DFT results

PET-OMAD-S (machine-learned potential) run on half-Heusler LiMgP (#216) finished: bulk modulus B = 52 GPa
PBEsol run on ordered YSe₀.₂₅S₀.₇₅ (#221) finished: bulk modulus B = 100 GPa
LDA run on ZrPtGe (#216) finished: bulk modulus B = 167 GPa
PBEsol run on AlB2-type NbB₂ (#191), external pressure of 6 GPa finished: bulk modulus B = 327 GPa
PBEsol run on antifluorite Na₂S (#225), under biaxial strain of -1.5% in the (110) plane finished: bulk modulus B = 32 GPa [experiment: unstrained Na2S (antifluorite, Fm-3m): bulk modulus 49.4 GPa]
PBEsol run on Ti₂FeRe (#123) finished: bulk modulus B = 224 GPa
PBEsol run on Au2AgIn (P3m1) finished: bulk modulus B = 114 GPa
PBEsol run on layered LiRhO₂ (#166), [112̄0] axis strained uniaxially by +1.6% finished: bulk modulus B = 127 GPa
PBEsol run on GaAlN2 (R-3m) finished: bulk modulus B = 248 GPa
PBE run on zinc-blende InAs, external pressure of 4.5 GPa finished: bulk modulus B = 69 GPa [experiment: InAs (zincblende, F-43m) at ambient pressure: bulk modulus 60 GPa]
PET-OMAD-S (machine-learned potential) run on Lu₂HfB₆ (#166) finished: bulk modulus B = 211 GPa
Stillinger-Weber (force field) run on Cd₂HgSSe₂ (#119) finished: bulk modulus B = 55 GPa